Calculated properties

pristine Ru(0001) against a methylated amorphous SiO2 model of SiOCH bearing 2.8 Si-CH3 and 1.4 OH groups per nm², initial uptake of tricarbonyl(1,3-cyclohexadiene)ruthenium with no inhibitor, precursor partial pressure 10 Pa by transition-state theory on r2SCAN+rVV10 (no better than guessing on published processes) (remark: this method missed its lab check on sticking probabilities; first steps on ideal surfaces, not a film's selectivity; one patch of a glass that a learned potential made; the limits are for a further step that takes 1 s or no time; the slab may have a lower form; this approach missed its lab check on selectivity; uptake on Ru(0001) may be too high) => lower limit of log10 of the uptake rate on Ru(0001) over that on SiOCH (150 °C) 14.6, lower limit of log10 of the uptake rate on Ru(0001) over that on SiOCH (250 °C) 13.1, lower limit of log10 of the uptake rate on Ru(0001) over that on SiOCH (350 °C) 12.0, upper limit of log10 of the uptake rate on Ru(0001) over that on SiOCH (150 °C) 15.6, upper limit of log10 of the uptake rate on Ru(0001) over that on SiOCH (250 °C) 15.1, upper limit of log10 of the uptake rate on Ru(0001) over that on SiOCH (350 °C) 13.5